Computed values

C8H16Cl2CuHg2N8 (P-1, No. 2) / r²SCAN+rVV10 / elastic constant (C45) 0.8 GPa / elastic constant (C46) 0.1 GPa / elastic constant (C56) -0.6 GPa